At the r²SCAN+rVV10 level, the etch step *RhF3 + *F → RhF4(g) (the Rh is an adatom, and takes F from the terrace) on Rh(111) with 4.0 F/nm² on the terrace (periodic surface cell, 0.99 nm² in area) (remark: not checked against measurements; r2SCAN+rVV10's magnetism here may be an artefact; the open-shell product is less sure) shows a ΔE_rxn (to separated products) of 3.83 eV, an energy of the desorbed gaseous product relative to its adsorbed state of 4.20 eV and an energy to desorb the gaseous product from its lowest-energy adsorbed form found of 4.35 eV. At the optB88-vdW//r²SCAN+rVV10 level, the reaction Ru(tmm)(CO)3 → Ru(tmm)(CO)2* + CO (Ru(tmm)(CO)3 = tricarbonyl(trimethylenemethane)ruthenium) at a full inhibitor layer of trimethoxy(propyl)silane (bound by Si(nPr)(OMe)3 + H* → SiC5H13O2* + CH4O; 2.0 per nm²), less one molecule per cell, on amorphous WO3 with 4.1 OH per nm² (a model of tungsten's native oxide) (1.46 nm² cell) (remark: not checked against measurements; one patch of a glass that a learned potential made) shows a reaction energy between isolated reactants and isolated products of 0.89 eV. At the ωB97M-V//r²SCAN+rVV10 level, the reaction SiH2(g) + H* → SiH3* (insertion in a surface bond) at a surface Si atom on fully strained Si0.5Ge0.5(001)-(2×1) on the Si lattice, H-covered, in-plane strain −2.0% (slab model with a 2.36 nm² lateral cell) (remark: not checked against measurements; a structure isn't fully relaxed; one random arrangement of the alloy) shows an E_rxn (product vs. separated reactants) of -2.68 eV. According to optB88-vdW//rev-vdW-DF2, scission of CH3OH* into CH3O* and H* on the (011) face of IrSi terminated by Si (axes b < a < c) (remark: not checked against measurements) has a surface reaction energy ΔE, each adsorbate in its own cell of -0.79 eV. At the rev-vdW-DF2 level, the reaction C2H5* → C2H4* + H* on Al-terminated θ-CuAl2(001) precovered with 4.1 C2H5 per nm² (slab area 1.46 × 10⁻¹⁴ cm² per cell) (remark: not checked against measurements; the surface itself rearranges) shows a surface reaction energy ΔE, each adsorbate in its own cell of 0.19 eV. According to rev-vdW-DF2, cyclo[CCH(O)CH2CH2CHCHCH2CH2]* + O* → cyclo[CCH(O)CH2CH2CCHCH2CH2]* + OH* on Ir(111) (remark: not checked against measurements) has a surface reaction energy ΔE, each adsorbate in its own cell of -0.28 eV. According to optB88-vdW//rev-vdW-DF2, the WOCl4* + H* -> WOCl3* + HCl* step on the Si-terminated tetragonal WSi2(112) slab (remark: this method puts whole depositions too far uphill; the surface itself rearranges) has a surface reaction energy ΔE, each adsorbate in its own cell of 0.78 eV. At the r²SCAN+rVV10 level, the reaction SiMe(NMe2)3 → C7H20N3Si* + H* (by C-H scission, on the surface's metal atoms; SiMe(NMe2)3 = tris(dimethylamino)(methyl)silane) on TiN (100), bare (1.16 nm² of surface per supercell) (remark: not checked against measurements) shows a reaction energy with the products still adsorbed, referenced to the separated reactants of -0.93 eV. According to HSE06-D3(BJ)//r²SCAN+rVV10, the reaction AcOH → OAc* + H* (by O-H scission; AcOH = acetic acid) on amorphous TiO2 with 4.1 OH per nm² (1.46 nm² cell) (remark: not checked against measurements; one patch of a glass that a learned potential made) has a reaction energy with the products still adsorbed, referenced to the separated reactants of -1.15 eV. According to optB88-vdW//rev-vdW-DF2, the reaction Al(acac)(CH3)2* → Al(CH3)2* + acac* on Mo(111) (acac: acetylacetonate) (remark: this method puts whole depositions too far uphill) has a surface reaction energy ΔE, each adsorbate in its own cell of -0.29 eV. According to rev-vdW-DF2 on r²SCAN+rVV10 geometries, the reaction Si-CH3 + H2 → Si-H + CH4 of one molecule with one Si-CH3 bond in low-k organosilicate glass (SiCOH) with a 2:3 CH3:Si ratio (Si27C18O45H54 supercell) (one site picked for a low-lying TS, d(Si–C) = 1.84 Å, attacked Si bound to 3 O + 1 C, leaving C to 3 H + 1 Si, ∠Si–C–X = 110°, 111°, 112°) (remark: the same calculation in r2SCAN+rVV10 missed its lab check on reaction energies; the glass is a bond-switching model) has a net reaction energy (zero at infinitely separated molecule and glass, byproduct evolved as free gas, exothermic negative) of 0.06 eV. At the RPBE//rev-vdW-DF2 level, the reaction SiH2Br* → SiH2* + Br* on Si-terminated ZrSi2(021) (axes c < a < b) (remark: not checked against measurements) shows a surface reaction energy ΔE, each adsorbate in its own cell of -0.50 eV. At the RPBE//rev-vdW-DF2 level, the elementary step CCN* + * → C2* + N* on CoSi2(111) with Si termination (remark: not checked against measurements; the surface itself rearranges) shows a surface reaction energy ΔE, each adsorbate in its own cell of 1.12 eV. At the r²SCAN+rVV10//rev-vdW-DF2 level, the elementary step SiBrCl2* + * → SiCl2* + Br* on Mo5Si3(110) with Si termination (remark: not checked against measurements) shows a surface reaction energy ΔE, each adsorbate in its own cell of -1.03 eV. At the rev-vdW-DF2//r²SCAN+rVV10 level, the reaction EtSH → SEt* + H* (by S-H scission; EtSH = ethanethiol) on amorphous Al2O3 with 7.2 OH per nm² (1.11 nm² cell) (remark: not checked against measurements; one patch of a glass that a learned potential made; the slab has a lower form) shows a reaction energy with the products still adsorbed, referenced to the separated reactants of -0.18 eV. According to r²SCAN+rVV10//rev-vdW-DF2, the reaction cyclo[CCHCHCHCH]* → cyclo[CCCHCHCH]* + H* on Al/Ni-terminated NiAl(110) (remark: not checked against measurements) has a surface reaction energy ΔE, each adsorbate in its own cell of 0.00 eV. According to RPBE//r²SCAN+rVV10, the reaction Cl* + H* → HCl(g) (recombinative desorption) at the two atoms of one dimer (Ge-Cl and Ge-H) on otherwise clean Ge(001)-2×1 with an in-plane strain of −1.5% (slab model with a 2.48 nm² lateral cell) (remark: not checked against measurements) has a reaction energy with products at infinite separation of 1.25 eV, a reaction energy to the adsorbed products, before desorption of 1.30 eV and an energy needed to release the adsorbed product into the gas phase of -0.05 eV. According to RPBE//rev-vdW-DF2, the reaction CCCHCHC(C)CC* → CHCHCC* + CCCC* on Ru(10-15) (remark: not checked against measurements) has a surface reaction energy ΔE, each adsorbate in its own cell of 0.18 eV. At the rev-vdW-DF2 on r²SCAN+rVV10 geometries level, the reaction Si-CH3 + HCl → Si-Cl + CH4 of one molecule with one Si-CH3 bond in a-SiC:H with 42 at.% H (modeled as Si40C44H60) (at one 1.88 Å bond picked for a low transition state and as typical, with the attacked Si bonded to 4 C, and the leaving C to 3 H and 1 Si at angles of 106°, 108° and 120° to the bond) (remark: the same calculation in r2SCAN+rVV10 missed its lab check on reaction energies; the glass is a bond-switching model) shows a net reaction energy (zero at infinitely separated molecule and glass, byproduct evolved as free gas, exothermic negative) of -1.25 eV. At the r²SCAN on r²SCAN+rVV10 geometries level, the reaction Si-O + NH3 → Si-NH2 + H-O of one molecule with one Si-O bond in amorphous Si4O5N2 network (minimum from a search over such bonds) (remark: the same calculation in r2SCAN+rVV10 missed its lab check on reaction energies; a learned potential made the glass) shows a reaction energy relative to the gas-phase molecule and the pristine glass (negative = exothermic) of -0.38 eV. According to rev-vdW-DF2, the reaction Co(CH3CH(CH3)NCHCHNC(CH3)CH3)(iPr-dad)* → Co(iPr-dad)* + CH3CH(CH3)NCHCHNC(CH3)CH3* on Al/Co-terminated CoAl(110) (iPr-dad: 1,4-diisopropyl-1,4-diazabutadiene) (remark: this method puts whole depositions too far uphill; the program warned about an electronic state) has a surface reaction energy ΔE, each adsorbate in its own cell of -0.40 eV. According to rev-vdW-DF2, the decomposition of adsorbed MoOI to adsorbed MoI and adsorbed O on the silicon-terminated (10-11) face of hexagonal MoSi2 (remark: this method puts whole depositions too far uphill) has a surface reaction energy ΔE, each adsorbate in its own cell of 0.12 eV. At the RPBE//rev-vdW-DF2 level, the reaction cyclo[CH(SiI2)CHCHCHCH]* → (Cp)* + SiI2* on Co/Si-terminated CoSi(100) (remark: not checked against measurements; a bond is so stretched that an adsorbate may be little more than its pieces) shows a surface reaction energy ΔE, each adsorbate in its own cell of -0.16 eV. According to r²SCAN+rVV10//rev-vdW-DF2, the splitting of adsorbed SiClCH3 into adsorbed SiCH3 and one chlorine adatom on the silicon-terminated (210) face of TiSi (axis lengths b < c < a) (remark: not checked against measurements) has a surface reaction energy ΔE, each adsorbate in its own cell of 0.21 eV. According to r²SCAN+rVV10//rev-vdW-DF2, cyclo[C(CH2CH3)(SiCl)CHCHCHCH]* → cyclo[C(CH2CH3)(Si)CHCHCHCH]* + Cl* on Ru/Si-terminated CsCl-type RuSi(110) (remark: not checked against measurements) has a surface reaction energy ΔE, each adsorbate in its own cell of 0.77 eV. According to r²SCAN+rVV10//rev-vdW-DF2, CH3C(O)CC(CH3)O* dissociation to CH3CCC(CH3)O* + O* on the RhAl(110) surface exposing both Al and Rh (remark: not checked against measurements) has a surface reaction energy ΔE, each adsorbate in its own cell of -0.25 eV. At the PBE0-D3(BJ) on r²SCAN+rVV10 geometries level, the reaction Si-O + HF → Si-F + H-O of one molecule with one Si-O bond in bond-switching model of amorphous SiO2 at normal density (for one representative 1.63 Å Si–O bond, attacked Si coordinated by 4 O, leaving O by 2 Si, Si–O–Si angle 130°) (remark: the same calculation in r2SCAN+rVV10 missed its lab check on reaction energies; the glass is a bond-switching model) shows a reaction energy relative to the gas-phase molecule and the pristine glass (negative = exothermic) of 0.01 eV. According to optB88-vdW//rev-vdW-DF2, the reaction MoO2(NH2)Br* → MoO2Br* + NH2* on Mo/N-terminated β-Mo2N(001) (remark: this method puts whole depositions too far uphill) has a surface reaction energy ΔE, each adsorbate in its own cell of 0.77 eV. At the ωB97M-V//r²SCAN+rVV10 level, the etch step *Hf + *OH + HF(g) + HF(g) → *Hf-F + HF(g) + H2O(g) (HF turning OH into H2O, with a second HF as the proton's relay) on hydroxylated monoclinic HfO2(-111), with 2.3 terminal OH, 2.3 bridging OH and 2.3 H2O per nm² (1.31 nm² cell) (remark: not checked against measurements) shows a ΔE (separated reactants → separated products) of -0.25 eV and a ΔE_rxn (separated reactants → separated products, most favourable site found) of -0.48 eV. At the rev-vdW-DF2 on r²SCAN+rVV10 geometries level, the reaction Zr-O + H2O → Zr-OH + H-O of one molecule with one Zr-O bond in amorphous ZrSiO4 network (minimum from a search over such bonds) (remark: the same calculation in r2SCAN+rVV10 missed its lab check on reaction energies; a learned potential made the glass; the search is unsure in glasses with a metal; the attacked bond doesn't fully break) shows a reaction energy relative to the gas-phase molecule and the pristine glass (negative = exothermic) of -1.31 eV. At the PBE0-D3(BJ) on r²SCAN+rVV10 geometries level, the reaction P-O + H2 → P-H + H-O of one molecule with one P-O bond in phosphosilicate glass with one P to eight Si (modelled as Si32P4O74) (at one 1.58 Å bond picked for a low transition state, with the attacked P bonded to 4 O, and the leaving O to 1 P and 1 Si at an angle of 143° to the bond) (remark: the same calculation in r2SCAN+rVV10 missed its lab check on reaction energies; the glass is a bond-switching model) shows a reaction energy relative to the gas-phase molecule and the pristine glass (negative = exothermic) of -0.07 eV. At the rev-vdW-DF2//r²SCAN+rVV10 level, the reaction Cl* + H* → HCl(g) (recombinative desorption) at the two atoms of one dimer (Si-Cl and Si-H) on otherwise clean Si(001)-2×1, with one Sn atom just under the site (2.36 nm² cell) (remark: not checked against measurements) shows a reaction energy with products at infinite separation of 2.59 eV, a reaction energy to the adsorbed products, before desorption of 2.34 eV and an energy needed to release the adsorbed product into the gas phase of 0.25 eV.